First-principles data

With transition-state theory on PBEsol, we obtain for Rh/Rh(111), single adatom at a B-type step with alternating Rh and Zn edge atoms (remark: the same calculation in r2SCAN+rVV10 missed its lab check on barriers; the adatom is metastable, as it's lower once it enters or rearranges the surface; the added element's arrangement is assumed; the prefactor is assumed, and may be tenfold off) a rate per path of descending the step by exchange (25 °C) of 1.6e+06 s⁻¹, a rate per path of descending the step by exchange (100 °C) of 2.8e+07 s⁻¹, a rate per path of descending the step by exchange (250 °C) of 7e+08 s⁻¹ and a rate per path of descending the step by exchange (400 °C) of 4.2e+09 s⁻¹.

Calculations on an isolated Ru adatom at the A-type step (square microfacet) of Ru(0001), with every third edge site occupied by Sn with transition-state theory on r2SCAN+rVV10 with PBEsol's prefactor (remark: this method missed its lab check on barriers; the adatom is metastable, as it's lower once it enters or rearranges the surface; functionals disagree on its spin; the slab's magnetism may be an artefact; the added element's arrangement is assumed; the prefactor is assumed, and may be tenfold off) yield a rate per path of descending the step by exchange (25 °C) of 390000 s⁻¹, a rate per path of descending the step by exchange (100 °C) of 9.7e+06 s⁻¹, a rate per path of descending the step by exchange (250 °C) of 3.7e+08 s⁻¹ and a rate per path of descending the step by exchange (400 °C) of 2.8e+09 s⁻¹.